DFT results

MoW5Ru2C2N2 [C2, monoclinic] by LDA (remark: doubtful: it includes the strain energy of another functional's geometry) => energy of mixing ΔE_mix (reference states: Mo3RuCN and W3RuCN, both in space group Imm2) -6.117 meV per atom
MoW2RuCN [Imm2, orthorhombic] by LDA (remark: doubtful: it includes the strain energy of another functional's geometry) => energy of mixing ΔE_mix (reference states: Mo3RuCN and W3RuCN, both in space group Imm2) -7.935 meV per atom